[r2SCAN+rVV10] Ba2Pd6BiSb [C2/m]: calculated band gap = 0.00 eV
[HSE06] NaY2AgS4 [Imma]: calculated band gap = 2.74 eV
[HSE06] CsTlB2Cl8 [R-3]: calculated band gap = 5.95 eV
[HSE06] Rh3PbH [Pm-3m]: calculated band gap = 0.00 eV
[HSE06] NaTlReCl6 [P-31c]: calculated band gap = 2.81 eV
[r²SCAN] Nd2As4O9 [P-1] (remark: 4f levels left out): calculated band gap = 3.75 eV
[HSE06] TiV5(PO4)6 [P1]: calculated band gap = 0.59 eV
[HSE06] CaHf(PO4)2 [C2/m]: calculated band gap = 6.22 eV
[HSE06] BaSr2Np3N8 [R3m]: calculated band gap = 1.92 eV
[HSE06] BiAuF6 [P4_12_12]: calculated band gap = 2.97 eV
[HSE06] Ni3BAs [C2/m]: calculated band gap = 0.00 eV
[HSE06] Na2AuF8 [C2/m]: calculated band gap = 3.47 eV
[r²SCAN] GdPtGe [Pnma]: calculated band gap = 0.00 eV
[HSE06] B2 PbSe: calculated band gap = 0.00 eV; vs measured: PbSe (cubic, Fm-3m): band gap 0.27 eV (300 K)
[HSE06] FrSb(PO4)2 [P-3]: calculated band gap = 5.20 eV
[HSE06] KNaZrCl6 [P-31c]: calculated band gap = 5.15 eV
[GW (G0W0@r2SCAN)] LiSb3O8 [P2_1/c]: calculated band gap = 3.64 eV
[r2SCAN+rVV10] Ti2IrS6 [C2/m]: calculated band gap = 0.00 eV
[HSE06] Gd4Zr3O12 [P-1]: calculated band gap = 5.64 eV
[r²SCAN] La4Ru2Au [Cc]: calculated band gap = 0.00 eV
[HSE06] K3Yb(BO3)2 [Pnnm]: calculated band gap = 4.18 eV
[r²SCAN] Fe7Al [I4/mmm]: calculated band gap = 0.00 eV
[HSE06] Sr2IrTaO6 [Fm-3m]: calculated band gap = 3.48 eV
[HSE06] NaPa2UO8 [F222]: calculated band gap = 3.05 eV
[HSE06] K3La2YS6 [C2/m]: calculated band gap = 3.42 eV
[HSE06] CsKCuBr4 [P2_1/m]: calculated band gap = 1.55 eV
[HSE06] C10H16N2S4 [P-1]: calculated band gap = 4.02 eV
[r²SCAN] LaWB4 [Pbam]: calculated band gap = 0.33 eV
[HSE06] Cs2KIrF6 [Fm-3m]: calculated band gap = 4.70 eV
[HSE06] CuSbTe2 [R-3m]: calculated band gap = 0.00 eV
[HSE06] Na2TeBr6 [R-3]: calculated band gap = 3.22 eV
[HSE06] Cs2PdI2Cl4 [I4/mmm]: calculated band gap = 1.52 eV